Computed values

Formula, Space group, Case, Method, Bulk modulus B [GPa]
cubic Ag3Mg, Pm-3m, on the lattice of MgPd3, DFT (PBEsol), 181
tetragonal ordered BaZr0.5Ti0.5O3, P4/mmm, -, DFT (PBE), 153